Q: What does r2SCAN+rVV10 give for the band of the Si-O stretch of OH bonded to Si (mixed with the bend of OH bonded to Si; motion of the slab's own bonds; 5 modes per cell) at the reacting site before the step O-H* + Si(nPr)Cl3 → O-Si(nPr)Cl2* + HCl on α-cristobalite SiO2(101) with 4.9 single silanols per nm² (1.6 nm² cell)?
A: The mean internuclear distance r of the bonds taking part in the stretch is 1.630 Å, the Cartesian IFC between the bonded atoms in the bond direction is 26.4 eV/Å² and the assigned motion's contribution to the vibrational band is 51 %.

Q: What does r2SCAN+rVV10 give for the band of the Si-O stretch of OH bonded to Si (one mode per cell) at the reacting site after the step O-H* + SiMe3(NMe2) → O-SiMe3* + HNMe2 on β-Si₃N₄(0001) surface terminated with 6.0 OH and 6.0 NH per nm² (1.5 nm² supercell) (remark: the product may have lower forms)?
A: The mean internuclear distance r of the bonds taking part in the stretch is 1.634 Å and the Cartesian IFC between the bonded atoms in the bond direction is 25.6 eV/Å².

Task: estimate the rev-vdW-DF2 result for the band of the antisymmetric Mo-Cl stretch of Cl bonded to Co and Mo (one mode per cell) at the reacting site after the step MoCl5 → MoCl4* + Cl* on bare (0001)-oriented Co (0.8 nm² supercell) (remark: the product may have lower forms).
Answer: mean internuclear distance r of the bonds taking part in the stretch 2.402 Å

Task: estimate the rev-vdW-DF2 result for the band of the Ge-B stretch of BH2 bonded to Ge and Si (mixed with the twist of BH2 bonded to Ge and Si; one mode per cell) at the reacting site after the step BH3(g) + H* → BH2* + H2(g) (at a surface Ge atom next to Si) on H-covered Si(001)-2×1 (2.4 nm² cell) (remark: the product may have lower forms).
Answer: mean internuclear distance r of the bonds taking part in the stretch 1.979 Å

Task: estimate the r2SCAN+rVV10 result for the band of the symmetric C-H stretch of CH3 bonded to C (one mode per cell) at the reacting site after the step ZnEt2 → ZnEt* + Et* on (2×2)-O/Ru(0001), 0.25 ML in hcp hollow sites (1.0 nm² supercell) (remark: the product may have lower forms).
Answer: mean internuclear distance r of the bonds taking part in the stretch 1.096 Å and Cartesian IFC between the bonded atoms in the bond direction 29.0 eV/Å²

Q: What does r2SCAN+rVV10 give for the band of the O-H stretch of weakly hydrogen-bonded OH bonded to two Hf (the higher in wavenumber of 2 such; one mode per cell) at the reacting site before the step O-HfCl3* + H2O → O-HfCl2(OH)* + HCl (earlier: HfCl4 binds at O-H and loses Cl as HCl) on amorphous HfO₂ with a surface OH density of 6.7 nm⁻² (1.2 nm² supercell) (remark: one small patch, and a learned potential made the glass)?
A: The mean internuclear distance r of the bonds taking part in the stretch is 0.965 Å, the Cartesian IFC between the bonded atoms in the bond direction is 47.4 eV/Å² and the H···O hydrogen bond distance is 2.46 Å.

Task: estimate the r2SCAN+rVV10 result for the band of the O-H stretch of OH bonded to Ga and In (one mode per cell) at the reacting site before the step O-H* + O-HfCl3* → (O)2HfCl2* + HCl (earlier: HfCl4 binds at O-H and loses Cl as HCl) on amorphous InGaZnO4 with 6.9 OH per nm² (1.2 nm² cell) (remark: one small patch, and a learned potential made the glass).
Answer: mean internuclear distance r of the bonds taking part in the stretch 0.964 Å and Cartesian IFC between the bonded atoms in the bond direction 49.1 eV/Å²